Calculated properties

formula  system  functional  remark  Ga 1s binding energy shift in the initial-state approximation, relative to the Ga mean in the pristine film [eV]  change in the atom's initial-state Ga 1s binding energy on introducing the defect [eV]
a-InGaZnO<sub>4</sub> (cooling rate 270 K/ps)  Ga atom (with a share of the trapped electrons; neighbours O at 1.85, 1.92 and 1.95 Å; nearest metal In at 2.62 Å; 2.16 Å from the defect) at an O vacancy holding one H (charge -1; as H on metal; the missing O was bonded to 1 In, 1 Ga and 2 Zn; nearest metals Zn at 1.8 Å, In at 2.0 Å, Ga at 2.2 Å, Zn at 2.3 Å and In at 3.4 Å)  r²SCAN  not checked against measurements; a learned potential made the glass; it may ionize in a larger cell; metals trap two of the electrons, and in HSE06 such forms are almost never as stable as charge +1; includes a lasting rearrangement of the glass; without the cell's charged background, about 0.2 eV higher per unit of positive charge; with the core hole its sign may differ  -0.14  -0.31